{"compound": "amorphous HfO2 surface with an OH density of 6.7 nm⁻²", "system": "tetraisopropoxohafnium adsorbed on a full inhibitor layer of aniline (bound by aniline + OH* → C6H6N* + H2O; 4.2 per nm²), lateral cell area 1.19 nm², under 10 Pa of gas", "method": "transition-state theory on optB88-vdW//r2SCAN+rVV10", "remark": "not checked against measurements; crowded by its periodic images; one patch of a glass that a learned potential made; with estimated vibrations", "log10 of the equilibrium fractional coverage by the intact molecule at 250 °C, ignoring reactions": -3.6}
{"compound": "model native oxide of W: a-WO3, 4.1 OH nm⁻²", "system": "H2O adsorbed on a full inhibitor layer of trimethoxy(propyl)silane (bound by Si(nPr)(OMe)3 + H* → SiC5H13O2* + CH4O; 2.0 per nm²), lateral cell area 1.46 nm², under 10 Pa of gas", "method": "transition-state theory on rev-vdW-DF2//r2SCAN+rVV10", "remark": "r2SCAN+rVV10 missed its lab check on layers' densities and losses; one patch of a glass that a learned potential made", "log10 of the equilibrium fractional coverage by the intact molecule at 250 °C, ignoring reactions": -8.4}
{"compound": "amorphous SiO2 surface with an OH density of 4.1 nm⁻²", "system": "tetrakis(dimethylamido)hafnium adsorbed on a full inhibitor layer of octylphosphonic acid (bound by OctPO3H2 + OH* → PC8H18O3* + H2O; 4.1 per nm²), less one molecule per cell,, lateral cell area 1.45 nm², under 10 Pa of gas", "method": "transition-state theory on optB88-vdW//r2SCAN+rVV10", "remark": "not checked against measurements; one patch of a glass that a learned potential made; the reference layer relaxed to a lower form; the slab has a lower form; with estimated vibrations", "log10 of the equilibrium fractional coverage by the intact molecule at 250 °C, ignoring reactions": -5.4}
{"compound": "pristine W(110)", "system": "MoOF4 adsorbed on a full inhibitor layer of bis(dimethylamino)dimethylsilane (bound by SiMe2(NMe2)2 → SiC4H12N* + C2H6N*; 1.3 per nm²), lateral cell area 1.48 nm², under 10 Pa of gas", "method": "transition-state theory on r2SCAN+rVV10", "remark": "not checked against measurements; with estimated vibrations", "log10 of the equilibrium fractional coverage by the intact molecule at 400 °C, ignoring reactions": -1.8}